* Cu₂S₃SeSiZn (Pc, #7): DFT-HSE06 mean atomic volume 19.1 Å³ per atom
* Cd3TeSe2 (Cc): r2SCAN+rVV10 mean atomic volume 30.3 Å³ per atom